ordered Al0.25In0.375Ga0.375N in P3m1, no. 156 / GGA-PBEsol / formation enthalpy: -0.50 eV atom⁻¹
Ti4InC2S in P-6m2, no. 187 / GGA-PBEsol / cell volume per atom: 13.4 A^3/atom